Simulation summary

| Crystal | Symmetry | Method | Result |
|---|---|---|---|
| Bi3 O7 Rh1 | C222_1 | HSE06 | calculated bandgap energy 0.0 eV |
| Bi1 Fe2 Zr5 | I4/mcm | r2SCAN | electron occupation of the 4d subshell per zirconium atom 3.1; band center ε_4d − E_F of occupied Zr states -1.71 eV; electron occupation of the 3d subshell per iron atom 6.7; band center ε_3d − E_F of occupied Fe states -2.36 eV; electron occupation of the 6s subshell per bismuth atom 1.6; band center ε_6s − E_F of occupied Bi states -11.77 eV |